First-principles data

Zr₄Mo₃ (C2/m) / DFT (r2SCAN) / mean Zr-site bond distance (CN = 14): 3.131 angstrom